First-principles data

Calculations on Sn₂RhLa₅ in Pbam, No. 55 with r2SCAN meta-GGA yield an avg. Im ε_inter for λ from 800 to 2500 nm of 28.
With r2SCAN meta-GGA, we obtain for GaCo₂Ti₂ in Immm, No. 71 an avg. Im ε_inter for λ from 800 to 2500 nm of 33.
Calculations on Ca2Zn2Ge3 in Cmcm with r2SCAN meta-GGA yield an avg. Im ε_inter for λ from 800 to 2500 nm of 21.
With r2SCAN meta-GGA, we obtain for VFeNiRu in Pmmm an avg. Im ε_inter for λ from 800 to 2500 nm of 39.
Calculations on ZnAuBaGe₂ in I4̄m2, No. 119 with r2SCAN meta-GGA yield an avg. Im ε_inter for λ from 800 to 2500 nm of 17.
With r2SCAN meta-GGA, we obtain for PtBa₂ in Fm3̄m, No. 225 an avg. Im ε_inter for λ from 800 to 2500 nm of 25.
Calculations on Sn₂ZnAuSr in I4̄m2, No. 119 with r2SCAN meta-GGA yield an avg. Im ε_inter for λ from 800 to 2500 nm of 19.
With r2SCAN meta-GGA, we obtain for WAlSi in Fdd2 an avg. Im ε_inter for λ from 800 to 2500 nm of 5.6.